Computed values

MgScNO (Pbcm), at p = 6 GPa; HSE06; theoretical minimum direct band gap 2.754 eV
CaRh3Sn2 (P6/mmm); WC (remark: doubtful); N(E) within ~0.2 eV of E_F 0.397 states/eV per atom
Cu2GaAlO4 (P-3m1); optB88-vdW; effective mass of electrons 0.53 mₑ
CoAu5 (P4/mmm); LDA; net magnetic moment μ 0.3 μ_B/atom